## CoFeGaO4 (space group #91)
r²SCAN+U results
remark: the magnetic order is undecided
net spin moment: 1.1 μ_B/atom
lab value: CoFeGaO4 (spinel, Fd-3m): saturation moment per atom 0.439 μB (quenched)